Simulation summary

Formula & Symmetry & System & Functional & Nearest-neighbor distance averaged over all atoms [Å] & ⟨d$_{NN}$⟩ (Na site, 4-fold coordination) [Å] \\
\hline
trigonal NaCuBrI & P3m1, #156 & on the lattice of AgCuBrI & r2SCAN & 2.544 & 2.755 \\